First-principles data

When HfMn6Ga2Sn4 (P6/mmm) is calculated with r2SCAN+DMFT at 600 K with a fixed double counting, the daylight transmittance of a metal's 10 nm film by DMFT is 19 %, the paramagnet's gap in DMFT's optics is 0.0 eV, the weight of the conductivity under 0.5 eV by DMFT, as a share of the bands' is 62 %, the absorption coefficient at 5000 nm by DMFT is 19.9 per μm, the reflectance at 5000 nm by DMFT is 78 % and the solar absorptance of a flat surface by DMFT is 42.8 %.

We ran r2SCAN on Nb2Zn3Al (P6_3/mmc, No. 194) and found that its shear modulus is 103 GPa and its Young's modulus is 253 GPa.